## HfO2(001) (monoclinic, fluorinated, bridging F: 7.6 nm⁻²), surface Hf atom (bonded to 4 O and 2 F, and to As of the adsorbate; 1.0 Å below the adsorbate-free surface's top heavy atom) beside intact adsorbed AsH3, coverage 0.95 per nm²
HSE06 ΔSCF on r2SCAN+rVV10 geometries results
remark: its lab check passed, but had no case like this; one of several forms of this termination; the surface is metastable, as it has a lower form; less sure for a transition metal in a compound
Hf 4f7/2 chemical shift referenced to the substrate's own Hf 4f7/2 line: 0.01 eV